First-principles data

Cs$_2$Al$_2$N$_2$S in No. 12 by r2SCAN meta-GGA → mean distance from the N site to its 3 nearest neighbours 1.921 Å